Calculated properties

Compound; Symmetry; System; Functional; Result
GaBN2; P-6m2; -; HSE12s; computed band gap Eg 2.73 eV
InAuAs2; C2/m; +1.6% biaxial strain in the (001) plane, other dimensions held; r2SCAN; "mean distance to the closest neighbouring atom 2.612 angstrom; shortest As–neighbor distance in the first coordination shell 2.500 angstrom; longest As bond length in the first coordination shell 2.561 angstrom"
trigonal Y2Co4In3; P-3m1; -; LDA; total magnetic moment per atom 0.34 μB/atom
rhombohedral Ca2RuAuO6; R3; -; MACE-MPA-0 (machine-learned potential); "single-crystal elastic constant C11 111.9 GPa; single-crystal elastic constant C12 100.9 GPa; single-crystal elastic constant C13 42.13 GPa; single-crystal elastic constant C33 63.78 GPa; single-crystal elastic constant C44 -0.60 GPa"
gray As; R-3m; at 1 GPa; TM; density of states within about 0.2 eV of the Fermi energy 0.078 states/eV per atom
orthorhombic TiCo2PtAl2; Amm2; -; LDA; total magnetic moment per atom 0.10 μB/atom
GdAu4In6; Fddd; -; PBE+U; total magnetic moment per atom 0.00 μB/atom
trigonal Ba3SrGe2O6; P-3m1; +2% biaxial strain in the (10-10) plane; rMS-RPBEl; direction-averaged hole mass mh (harmonic mean) 1.003 m_e